DFT results

At the DFT-PBEsol level, Sn-alloyed anatase TiO2 with 6 Sn on the Ti sublattice per 8 formula units (SG C2/m, 1 SQS cell, unstressed, ideal-anatase axes a ≤ b) (remark: the same calculation in PBEsol on the r2SCAN+rVV10 structure missed its lab check) shows an optical permittivity along a of 4.62, an optical permittivity along b of 4.56 and an optical permittivity along c of 4.65.
According to optB88-vdW//rev-vdW-DF2, BH2F* dissociation to BH2* + F* at the (0001) surface of ruthenium (remark: not checked against measurements; a bond is so stretched that an adsorbate may be little more than its pieces) has a reaction energy (each species adsorbed separately) of 0.90 eV.